Compound  Symmetry  Theory  Remark  Result
ErSeI  Pmmn, orthorhombic  HSE06  4f levels left out  calculated bandgap energy 2.99 eV
In₃Pd₃Y₂Gd  Amm2, orthorhombic  r2SCAN  -  Pd–In nearest-neighbor distance 2.76 angstrom; Gd–Pd nearest-neighbor distance 3.02 angstrom; Y–Pd nearest-neighbor distance 3.02 angstrom
CoNiZnGa  F-43m  r2SCAN  -  largest sphere-integrated spin magnetic moment 1.31 μB
Ir₄MnW₃  I4/mmm, tetragonal  r2SCAN  -  electric field gradient V_zz at Mn 4.22 ×10²¹ V/m²; EFG asymmetry parameter η at the Mn site 0.11; unsigned quadrupole coupling constant (QCC) of Mn 33.6 MHz; highest Mn NQR frequency 10.1 MHz
Ti2TaPd8  C2/m  r2SCAN  -  unsigned quadrupole coupling constant (QCC) of Ta 558 MHz; highest Ta NQR frequency 111 MHz
SnHgCu₂S₄  Pmn2₁, orthorhombic  r2SCAN  -  stiffness coefficient c11 105 GPa; stiffness coefficient c12 56.2 GPa; stiffness coefficient c13 44.7 GPa; stiffness coefficient c22 103 GPa; stiffness coefficient c23 45.3 GPa; stiffness coefficient c33 131 GPa
Mo₂TlO₂Cl₇  P-1, triclinic  HSE06  -  calculated bandgap energy 2.69 eV
chalcopyrite-type NaPN₂  -  r2SCAN shifted to the HSE06 gap  -  refractive index perpendicular to the c axis at 589 nm 1.95; refractive index along the c axis at 589 nm 1.92
antiperovskite CuCo₃N  -  r2SCAN  -  mean Bader atomic volume of cobalt 10.4 Å3; mean Bader atomic volume of copper 12.6 Å3; mean Bader atomic volume of nitrogen 7.8 Å3
TaTi₂YO₈  C2/m, monoclinic  r2SCAN  -  cohesive energy per atom with spin-orbit coupling (SOC) 6.98 eV per atom
ZnAuHf  P-62m, hexagonal  r2SCAN  -  plasma energy ħω_p 2.93 eV; Fermi-surface rms average of v_F 5.01 ×10⁵ m/s; ρ_0λ product 29.0 ×10⁻¹⁶ Ω m²; minimum plasma frequency 0.56 eV; maximum Drude plasma frequency 5.01 eV; ρ × λ (best axis) 9.91 ×10⁻¹⁶ Ω m²
Zr₂MgC  P6₃/mmc, hexagonal  r2SCAN  -  ρλ along the worst axis 27.6 ×10⁻¹⁶ Ω m²; charge-current spin polarization P_j 8 %
AlMn₃Cr₂  P4/mmm, tetragonal  r2SCAN  -  μ_0M_s 0.66 T; spin polarization P at the Fermi energy -24 %
Ba2YAlS5  Cmc21  r2SCAN+rVV10  -  B/G 1.89; v_l 4.54 km/s; v_t 2.53 km/s; average elastic wave velocity v_m 2.82 km/s; T_Debye 283 K; κ_min 0.61 W/m·K
CoPt(NH₃)₄(C₂O₄)₂·4H₂O  I222, orthorhombic  r2SCAN+U+rVV10  -  depth of the opposite-spin VBM below the overall VBM 0.02 eV; fully spin-polarised energy range at the bottom of the conduction band 0.01 eV
Ba2MgAu  Amm2  r2SCAN  -  density of states at the Fermi level with spin-orbit coupling 0.70 per eV per atom
ZrFe4B2  P42/mnm  r2SCAN  metallic, and in good metals electrons carry most of the heat  B/G 1.69; v_l 6.77 km/s; v_t 3.89 km/s; average elastic wave velocity v_m 4.32 km/s; T_Debye 579 K; κ_min 1.6 W/m·K
Ca₅Si₂Bi  I4/mcm, tetragonal  r2SCAN  -  average partial charge on calcium by Bader partitioning 1.31 e; average partial charge on silicon by Bader partitioning -1.99 e; average partial charge on bismuth by Bader partitioning -2.25 e
MgZnTi2O6  C2/c  r2SCAN shifted to the HSE06 gap  -  n(0) 1.98; electronic dielectric constant 3.94; RI at 589 nm 2.03; optical anisotropy Δn in the long-wavelength limit 0.115; Δn at 589 nm 0.126; Abbe number (ν_d) 33
InPt₉Sb₂  P4/mmm, tetragonal  r2SCAN  -  imaginary part of the interband dielectric function at 3 eV 22; imaginary part of the interband dielectric function at 5 eV 8.5
Bi₂PdCa₆  P-62m, hexagonal  r2SCAN+rVV10  -  Ca–Pd nearest-neighbor distance 3.05 angstrom; Ca–Bi nearest-neighbor distance 3.25 angstrom
Pd₇Ge₂Te  I4/mmm, tetragonal  r2SCAN  -  reflectivity (450 nm) 49 %; reflectivity (550 nm) 56 %; reflectivity (633 nm) 57 %; reflectivity (650 nm) 57 %
TcAlGe  I4mm  r2SCAN  -  effective mass of electrons 0.48 mₑ
C2H3ClOS  Pnma  r2SCAN+rVV10  -  C 2p orbital occupancy per atom 2.6; DOS-weighted average of E − E_VBM over occupied C 2p states -4.84 eV; H 1s orbital occupancy per atom 0.7; DOS-weighted average of E − E_VBM over occupied H 1s states -5.55 eV; O 2p orbital occupancy per atom 4.5; DOS-weighted average of E − E_VBM over occupied O 2p states -3.86 eV